DFT results

Within DFT (LDA), a sheet of SnSSe (space group P63mc) (1 layer) is found to have an energy of cleavage of 0.2 J m⁻².
Within DFT (LDA), the (11-20) surface of MgCd2Te3 (space group P3m1) (7.0 Å film) is found to have an electron affinity of 3.9 eV.